{"compound": "Sb2S3", "space_group": "C2/m", "system": "F on S's site, site 4i at 0.43 0 0.66", "method": "DFT-HSE06", "transition level (1+/1-) above Ev [eV]": 1.49, "transition level (1+/1-) below Ec [eV]": 0.12}
{"compound": "Sr2ZrO4", "space_group": "#55", "system": "strontium interstitial (Sr_i)", "method": "r²SCAN with HSE06 band edges", "remark": "further charges may be stable", "double donor level (2+/1+) above Ev [eV]": 4.09, "double donor level (2+/1+) below Ec [eV]": 1.02}
{"compound": "alpha-BaZn2As2", "space_group": "Pnma", "system": "As vacancy, site 4c at 0.35 0.25 0.04", "method": "r²SCAN with HSE06 band edges", "remark": "further charges may be stable", "transition level (1+/1-) above Ev [eV]": 0.59, "transition level (1+/1-) below Ec [eV]": 0.19, "double acceptor level (1-/2-) above Ev [eV]": 0.62, "double acceptor level (1-/2-) below Ec [eV]": 0.16}
{"compound": "Li2MgBr4", "space_group": "Cmmm", "system": "Se on Br's site, site 4j at 0 0.26 0.5", "method": "r²SCAN with HSE06 band edges", "transition level (3+/1+) above Ev [eV]": 0.83, "transition level (3+/1+) below Ec [eV]": 4.97, "donor level (1+/0) above Ev [eV]": 1.39, "donor level (1+/0) below Ec [eV]": 4.42, "acceptor level (0/1-) above Ev [eV]": 1.97, "acceptor level (0/1-) below Ec [eV]": 3.83}